Computed values

* BaSmAl₄ in F-43m: DFT-r2SCAN (remark: 4f moments left out) net spin moment 0.0 μ_B/atom
* BaZn₂BeO₄ in I-42m: DFT-r2SCAN net spin moment 0.0 μ_B/atom
* Li₂Dy₃Ga₉ in Immm: DFT-r2SCAN (remark: 4f moments left out) net spin moment 0.0 μ_B/atom
* GdSnTe in P4/nmm: r²SCAN+rVV10 (remark: the magnetic order is undecided) net spin moment 0.0 μ_B/atom
* Co₇Pt₆ in R-3m: DFT-r2SCAN net spin moment 1.2 μ_B/atom
* TaReSi in P-62m: r²SCAN+rVV10 net spin moment 0.0 μ_B/atom
* SrLaZn₁₀ in Pmmm: DFT-r2SCAN net spin moment 0.0 μ_B/atom
* Au₄InSb₃ in P-6m2: r²SCAN+rVV10 net spin moment 0.0 μ_B/atom
* AgCu₂SbTe₄ in I-42m: DFT-HSE06 net spin moment 0.0 μ_B/atom
* CrV₂Te₄ in C2/m: DFT-r2SCAN net spin moment 1.1 μ_B/atom
* Li₃MgZn in R3m: DFT-r2SCAN net spin moment 0.0 μ_B/atom
* Cs₂SnF₆ in P-3m1: DFT-HSE06 net spin moment 0.0 μ_B/atom
* CaNb₆Sn₆ in P6/mmm: r²SCAN+rVV10 net spin moment 0.0 μ_B/atom
* Cu5Ge in R32: DFT-r2SCAN net spin moment 0.0 μ_B/atom
* BaTe₃O₈ in P4₂/m: r²SCAN+rVV10 net spin moment 0.0 μ_B/atom
* ZrWO4 in P2/c: DFT-r2SCAN net spin moment 0.0 μ_B/atom